{"compound": "NbTaN₂", "space_group": "Amm2", "system": "Amm2 order with 42% unlike pairs", "method": "DFT (r2SCAN)", "electronic density of states near the Fermi level (within about 0.4 eV) [states/eV per atom]": 0.070}
{"compound": "Nb₂CN", "space_group": "Imma", "method": "DFT (PBE)", "electronic density of states near the Fermi level (within about 0.4 eV) [states/eV per atom]": 0.364}
{"compound": "Fe5NiO8", "space_group": "R-3m", "system": "+1% biaxial strain in the (0001) plane", "method": "DFT (PBE)", "remark": "not the ground state; doubtful", "electronic density of states near the Fermi level (within about 0.4 eV) [states/eV per atom]": 1.038}
{"compound": "Sn₃La₂SrO₉", "space_group": "P-3m1", "system": "at 10 GPa", "method": "DFT (r2SCAN)", "electronic density of states near the Fermi level (within about 0.4 eV) [states/eV per atom]": 0.462}
{"compound": "NiCoFe₂B₂", "space_group": "Pma2", "system": "+1.5% biaxial strain in the (001) plane, other dimensions held", "method": "DFT (PBEsol)", "electronic density of states near the Fermi level (within about 0.4 eV) [states/eV per atom]": 0.889, "spin polarisation near the Fermi level [%]": -33.11, "highest spin moment of any atom [Bohr magnetons]": 1.871, "average in-plane stress (σxx + σyy)/2 (tensile > 0) [GPa]": 7.647}
{"compound": "Pt2AlO4", "space_group": "Fd-3m", "system": "on the lattice of Ni2AlO4", "method": "DFT (LDA)", "electronic density of states near the Fermi level (within about 0.4 eV) [states/eV per atom]": 0.784}
{"compound": "Pt₃ZrSe₈", "space_group": "P2/m", "system": "at 6 GPa", "method": "DFT (LDA)", "electronic density of states near the Fermi level (within about 0.4 eV) [states/eV per atom]": 0.308}
{"compound": "Sn₃C₂Ge", "space_group": "P3m1", "system": "at 2 GPa", "method": "DFT (PBE)", "remark": "doubtful", "electronic density of states near the Fermi level (within about 0.4 eV) [states/eV per atom]": 0.161}
{"compound": "Fe₈TaW₃", "space_group": "P3m1", "method": "DFT (r2SCAN)", "electronic density of states near the Fermi level (within about 0.4 eV) [states/eV per atom]": 0.816, "spin polarisation near the Fermi level [%]": 3.82, "highest spin moment of any atom [Bohr magnetons]": 2.560}
{"compound": "Li2AgF6", "space_group": "Cmmm", "method": "DFT (PBEsol)", "electronic density of states near the Fermi level (within about 0.4 eV) [states/eV per atom]": 0.700, "relative energy vs. P42/mnm ordering [meV atom⁻¹]": 73.26}
{"compound": "Co₄NbTa", "space_group": "R-3m", "system": "+1.5% biaxial strain in the (0001) plane", "method": "DFT (LDA)", "electronic density of states near the Fermi level (within about 0.4 eV) [states/eV per atom]": 1.501, "highest spin moment of any atom [Bohr magnetons]": 0.000}
{"compound": "NbHfO₄", "space_group": "Pmmn", "method": "PW91", "remark": "doubtful", "electronic density of states near the Fermi level (within about 0.4 eV) [states/eV per atom]": 0.525}
{"compound": "cubic perovskite NbSrO₃", "method": "DFT (LDA)", "electronic density of states near the Fermi level (within about 0.4 eV) [states/eV per atom]": 0.231}
{"compound": "Ni₆Co₃FeMn₂", "space_group": "Pmm2", "system": "-0.8% biaxial strain in the (001) plane", "method": "DFT (PBE)", "electronic density of states near the Fermi level (within about 0.4 eV) [states/eV per atom]": 1.076, "spin polarisation near the Fermi level [%]": -15.51, "highest spin moment of any atom [Bohr magnetons]": 3.029, "E_strained − E_unstrained [meV atom⁻¹]": 1.176, "average in-plane stress (σxx + σyy)/2 (tensile > 0) [GPa]": -1.919}
{"compound": "NiCoTi₂Si₂", "space_group": "P2₁/m", "method": "WC", "remark": "doubtful: the average over energy may be far from the value at the Fermi level itself, and can even change the other way", "electronic density of states near the Fermi level (within about 0.4 eV) [states/eV per atom]": 0.723}
{"compound": "SnSiGe₂", "space_group": "Pm", "system": "-0.75% biaxial strain in the (100) plane", "method": "PW91", "electronic density of states near the Fermi level (within about 0.4 eV) [states/eV per atom]": 0.060}
{"compound": "HfTi3Si4", "space_group": "P21/m", "system": "-2.25% uniaxial strain along [100], other dimensions held", "method": "LAK", "electronic density of states near the Fermi level (within about 0.4 eV) [states/eV per atom]": 0.324}
{"compound": "PdAgCo₂", "space_group": "P2/m", "system": "spins ferromagnetic", "method": "DFT (PBEsol)", "electronic density of states near the Fermi level (within about 0.4 eV) [states/eV per atom]": 1.212, "spin polarisation near the Fermi level [%]": -74.29, "highest spin moment of any atom [Bohr magnetons]": 1.811}
{"compound": "Ti₆CrC₄Si", "space_group": "P-6m2", "method": "DFT (PBEsol)", "electronic density of states near the Fermi level (within about 0.4 eV) [states/eV per atom]": 0.434, "spin polarisation near the Fermi level [%]": 3.52, "highest spin moment of any atom [Bohr magnetons]": 2.453}
{"compound": "VHfO₄", "space_group": "P2₁/c", "method": "DFT (PBEsol)", "remark": "doubtful: the average over energy may be far from the value at the Fermi level itself, and can even change the other way", "electronic density of states near the Fermi level (within about 0.4 eV) [states/eV per atom]": 0.420}
{"compound": "Ni₂CoMn", "space_group": "Pmmm", "system": "-0.5% uniaxial strain along [001]", "method": "DFT (r2SCAN)", "electronic density of states near the Fermi level (within about 0.4 eV) [states/eV per atom]": 0.880, "highest spin moment of any atom [Bohr magnetons]": 3.362}
{"compound": "V₂NbTaN₄", "space_group": "Pm", "system": "+0.75% uniaxial strain along [100]", "method": "DFT (LDA)", "electronic density of states near the Fermi level (within about 0.4 eV) [states/eV per atom]": 0.178}
{"compound": "cubic perovskite BaRuO3", "space_group": "Pm-3m", "method": "DFT (PBEsol)", "electronic density of states near the Fermi level (within about 0.4 eV) [states/eV per atom]": 0.645, "spin polarisation near the Fermi level [%]": 0.45, "highest spin moment of any atom [Bohr magnetons]": 0.760}
{"compound": "Al₄Au₃Ag₃La₂", "space_group": "Amm2", "system": "on the lattice of La2Ag3Cu3Al4", "method": "DFT (PBE)", "electronic density of states near the Fermi level (within about 0.4 eV) [states/eV per atom]": 0.426}
{"compound": "Ti₇HfN₈", "space_group": "P2/m", "system": "-1% biaxial strain in the (100) plane", "method": "DFT (r2SCAN)", "electronic density of states near the Fermi level (within about 0.4 eV) [states/eV per atom]": 0.393, "E_strained − E_unstrained [meV atom⁻¹]": 3.942, "average in-plane stress (σxx + σyy)/2 (tensile > 0) [GPa]": -6.430}
{"compound": "Co₉MoTa₂", "space_group": "R-3m", "method": "DFT (PBE)", "electronic density of states near the Fermi level (within about 0.4 eV) [states/eV per atom]": 0.949}
{"compound": "AgNi₃Li₃O₈", "space_group": "R-3m", "system": "at 15 GPa", "method": "DFT (PBEsol)", "electronic density of states near the Fermi level (within about 0.4 eV) [states/eV per atom]": 0.524, "spin polarisation near the Fermi level [%]": 51.08, "highest spin moment of any atom [Bohr magnetons]": 0.573}
{"compound": "Al₃Zr₃C₅", "space_group": "P6₃/mmc", "system": "+2% uniaxial strain along [0001]", "method": "DFT (PBEsol)", "electronic density of states near the Fermi level (within about 0.4 eV) [states/eV per atom]": 0.095, "E_strained − E_unstrained [meV atom⁻¹]": 4.862, "uniaxial stress (tension positive) [GPa]": 6.424}
{"compound": "B2 ZnMn", "system": "-3.6% biaxial strain in the (001) plane", "measured": "unstrained Mn0.50Zn0.50 (alloy, β1, CsCl type, Pm-3m): ordered moment = 3.4 μB (for Mn, canted, total Mn moment, neutron diffraction)", "method": "DFT (PBE)", "electronic density of states near the Fermi level (within about 0.4 eV) [states/eV per atom]": 0.630, "highest spin moment of any atom [Bohr magnetons]": 3.358, "E_strained − E_unstrained [meV atom⁻¹]": -0.129, "average in-plane stress (σxx + σyy)/2 (tensile > 0) [GPa]": -0.034}
{"compound": "TaTi2SnSe8", "space_group": "P2/m", "system": "+1.12% shear strain between [100] and [010]", "method": "PBE+D3(BJ)", "electronic density of states near the Fermi level (within about 0.4 eV) [states/eV per atom]": 0.368, "E_strained − E_unstrained [meV atom⁻¹]": 0.346, "shear stress component [GPa]": 0.437}
{"compound": "NbSiC₂", "space_group": "P3m1", "method": "WC", "electronic density of states near the Fermi level (within about 0.4 eV) [states/eV per atom]": 0.324}
{"compound": "Bi₂Se", "space_group": "P-3m1", "system": "+1% biaxial strain in the (0001) plane, other dimensions held", "method": "rVV10", "electronic density of states near the Fermi level (within about 0.4 eV) [states/eV per atom]": 0.589, "average in-plane stress (σxx + σyy)/2 (tensile > 0) [GPa]": 0.872}